{"formula": "AuInO₂", "sg": "P6₃/mmc, no. 194", "case": "-2.4% uniaxial strain along [11-20]", "xc": "PBEsol", "lattice constant c [Å]": 12.41, "density [g/cm³]": 9.839, "mean distance to the nearest neighbour [Å]": 2.070, "shortest distance from O to its first shell of neighbours [Å]": 2.038, "longest distance from O to its first shell of neighbours [Å]": 2.191, "mean transverse strain [%]": 0.669}
{"formula": "GeSiO₄", "sg": "I4̄, no. 82", "case": "-1.5% biaxial strain in the (110) plane", "xc": "PBE", "lattice constant c [Å]": 7.405, "density [g/cm³]": 2.929, "mean distance to the nearest neighbour [Å]": 1.667, "shortest distance from Ge to its first shell of neighbours [Å]": 1.770, "longest distance from Ge to its first shell of neighbours [Å]": 1.770, "strain normal to the (110) plane [%]": 0.896}
{"formula": "HgZnSnS₄", "sg": "I4̄, no. 82", "case": "-1.5% uniaxial strain along [110]", "xc": "PBEsol", "lattice constant c [Å]": 10.74, "density [g/cm³]": 5.165, "mean distance to the nearest neighbour [Å]": 2.370, "shortest distance from Sn to its first shell of neighbours [Å]": 2.418, "longest distance from Sn to its first shell of neighbours [Å]": 2.419, "mean transverse strain [%]": 0.380}
{"formula": "PbCdSeTe", "sg": "R3m, no. 160", "case": "+1.2% biaxial strain in the (10-10) plane", "xc": "PBE", "lattice constant c [Å]": 21.54, "density [g/cm³]": 7.375, "mean distance to the nearest neighbour [Å]": 2.988, "shortest distance from Te to its first shell of neighbours [Å]": 3.045, "longest distance from Te to its first shell of neighbours [Å]": 3.255, "strain normal to the (10-10) plane [%]": -1.159}
{"formula": "Nb4TiN5", "sg": "I4/mmm", "case": "-0.5% biaxial strain in the (100) plane", "xc": "r²SCAN", "lattice constant c [Å]": 22.05, "density [g/cm³]": 7.780, "mean distance to the nearest neighbour [Å]": 2.146, "shortest distance from N to its first shell of neighbours [Å]": 2.041, "longest distance from N to its first shell of neighbours [Å]": 2.275, "strain normal to the (100) plane [%]": 0.428}
{"formula": "SiF₄", "sg": "I4/mmm, no. 139", "case": "at 2 GPa", "xc": "r2SCAN+D3(BJ)", "remark": "doubtful", "lattice constant c [Å]": 7.715}
{"formula": "NbMoO₅", "sg": "I4mm, no. 107", "xc": "r²SCAN", "remark": "doubtful", "lattice constant c [Å]": 9.317, "mean distance from the Nb site to its 5 nearest neighbours [Å]": 1.927}
{"formula": "MoWO₆", "sg": "P4mm, no. 99", "case": "+3% uniaxial strain along [100]", "xc": "PBEsol", "lattice constant c [Å]": 3.959, "density [g/cm³]": 5.562, "mean distance to the nearest neighbour [Å]": 1.813, "longest distance from O to its first shell of neighbours [Å]": 1.906, "mean transverse strain [%]": -1.081}
{"formula": "Na₆O₂BrI", "sg": "P4/mmm, no. 123", "case": "+1% biaxial strain in the (100) plane", "xc": "PBE", "lattice constant c [Å]": 9.443, "density [g/cm³]": 3.019, "mean distance to the nearest neighbour [Å]": 2.531, "shortest distance from I to its first shell of neighbours [Å]": 3.313, "longest distance from I to its first shell of neighbours [Å]": 3.385, "strain normal to the (100) plane [%]": -0.566}
{"formula": "Zn3InAlO6", "sg": "R3m", "case": "-0.75% uniaxial strain along [11-20]", "xc": "PBE", "lattice constant c [Å]": 41.97, "density [g/cm³]": 5.503, "mean distance to the nearest neighbour [Å]": 1.977, "shortest distance from In to its first shell of neighbours [Å]": 2.200, "longest distance from In to its first shell of neighbours [Å]": 2.210, "mean transverse strain [%]": 0.247}
{"formula": "BaSr₂Ru₃O₉", "sg": "P4/mmm, no. 123", "case": "-1% biaxial strain in the (100) plane", "xc": "PBEsol", "lattice constant c [Å]": 11.71, "density [g/cm³]": 6.980, "mean distance to the nearest neighbour [Å]": 2.110, "shortest distance from Sr to its first shell of neighbours [Å]": 2.707, "longest distance from Sr to its first shell of neighbours [Å]": 2.778, "strain normal to the (100) plane [%]": 0.911}
{"formula": "Zr₂GeSiO₈", "sg": "P4̄m2, no. 115", "case": "+3% biaxial strain in the (100) plane", "xc": "PBEsol", "lattice constant c [Å]": 8.642, "density [g/cm³]": 2.280, "mean distance to the nearest neighbour [Å]": 1.738, "shortest distance from Ge to its first shell of neighbours [Å]": 1.750, "longest distance from Ge to its first shell of neighbours [Å]": 1.754, "strain normal to the (100) plane [%]": -3.902}
{"formula": "Mn3Al", "sg": "I4/mmm", "case": "+2% biaxial strain in the (001) plane", "xc": "PBEsol", "remark": "doubtful", "lattice constant c [Å]": 6.567}
{"formula": "Cu₅FBr₄", "sg": "I4/mmm, no. 139", "case": "at 9 GPa", "xc": "r²SCAN", "remark": "doubtful", "lattice constant c [Å]": 4.964, "shortest distance from Br to its first shell of neighbours [Å]": 2.404}
{"formula": "Ge3SiO8", "sg": "R-3", "case": "-1% biaxial strain in the (10-10) plane", "xc": "r²SCAN", "lattice constant c [Å]": 8.066, "density [g/cm³]": 6.320, "mean distance to the nearest neighbour [Å]": 1.836, "shortest distance from Ge to its first shell of neighbours [Å]": 1.872, "longest distance from Ge to its first shell of neighbours [Å]": 1.951, "strain normal to the (10-10) plane [%]": 0.609}
{"formula": "MgTiCo₆C₂", "sg": "P4/mmm, no. 123", "case": "+2% uniaxial strain along [100]", "xc": "PBEsol", "lattice constant c [Å]": 7.420, "density [g/cm³]": 7.199, "mean distance to the nearest neighbour [Å]": 2.005, "shortest distance from Ti to its first shell of neighbours [Å]": 2.539, "longest distance from Ti to its first shell of neighbours [Å]": 2.644, "mean transverse strain [%]": -0.445}
{"formula": "WS₂", "sg": "P6₃/mmc, no. 194", "case": "+2.4% uniaxial strain along [11-20]", "xc": "PBE+D3(BJ)", "lattice constant c [Å]": 12.09, "density [g/cm³]": 7.769, "mean distance to the nearest neighbour [Å]": 2.401, "shortest distance from W to its first shell of neighbours [Å]": 2.401, "longest distance from W to its first shell of neighbours [Å]": 2.420, "mean transverse strain [%]": -0.419, "measured": "unstrained WS2 (C7, P63/mmc): a = 3.16, c = 12.3 Å; unstrained WS2 (hexagonal, P63/mmc): density = 7.6 g/cm³ (298 K)"}
{"formula": "Nb₂RuCo", "sg": "P4/mmm, no. 123", "xc": "PBEsol", "remark": "not the ground state; doubtful", "lattice constant c [Å]": 6.516}
{"formula": "HfNbO₄", "sg": "P4̄m2, no. 115", "case": "-3% uniaxial strain along [100]", "xc": "PBEsol", "lattice constant c [Å]": 5.059, "density [g/cm³]": 8.899, "mean distance to the nearest neighbour [Å]": 2.037, "shortest distance from O to its first shell of neighbours [Å]": 2.011, "longest distance from O to its first shell of neighbours [Å]": 2.596, "mean transverse strain [%]": 1.016}
{"formula": "Sn3GeSi2", "sg": "P3m1", "case": "-0.5% biaxial strain in the (10-10) plane", "xc": "PBE", "lattice constant c [Å]": 10.53, "density [g/cm³]": 4.741, "mean distance to the nearest neighbour [Å]": 2.563, "shortest distance from Sn to its first shell of neighbours [Å]": 2.622, "longest distance from Sn to its first shell of neighbours [Å]": 2.856, "strain normal to the (10-10) plane [%]": 0.325}
{"formula": "Mg6ZnO7", "sg": "R-3m", "case": "+1% uniaxial strain along [11-20]", "xc": "r²SCAN", "lattice constant c [Å]": 50.99, "density [g/cm³]": 4.073, "mean distance to the nearest neighbour [Å]": 2.097, "shortest distance from Zn to its first shell of neighbours [Å]": 2.119, "longest distance from Zn to its first shell of neighbours [Å]": 2.143, "mean transverse strain [%]": -0.192}
{"formula": "Na₂CaNI", "sg": "P4/mmm, no. 123", "case": "-1.5% uniaxial strain along [100]", "xc": "PBE", "lattice constant c [Å]": 4.747, "density [g/cm³]": 3.262, "mean distance to the nearest neighbour [Å]": 2.617, "shortest distance from I to its first shell of neighbours [Å]": 3.407, "longest distance from I to its first shell of neighbours [Å]": 3.489, "mean transverse strain [%]": 0.271}
{"formula": "CdZnS₂", "sg": "P3m1, no. 156", "case": "+2% biaxial strain in the (10-10) plane", "xc": "PBEsol", "lattice constant c [Å]": 19.99, "density [g/cm³]": 4.491, "mean distance to the nearest neighbour [Å]": 2.399, "shortest distance from Cd to its first shell of neighbours [Å]": 2.500, "longest distance from Cd to its first shell of neighbours [Å]": 2.541, "strain normal to the (10-10) plane [%]": -1.963}
{"formula": "TiVC₂", "sg": "R3̄m, no. 166", "case": "+1% biaxial strain in the (11-20) plane", "xc": "r²SCAN", "lattice constant c [Å]": 14.85, "density [g/cm³]": 5.290, "mean distance to the nearest neighbour [Å]": 2.110, "shortest distance from Ti to its first shell of neighbours [Å]": 2.151, "longest distance from Ti to its first shell of neighbours [Å]": 2.165, "strain normal to the (11-20) plane [%]": -0.494}